Calculated properties

O6Rh2Sr [P-31m] by HSE -> net moment 0.44 μB/atom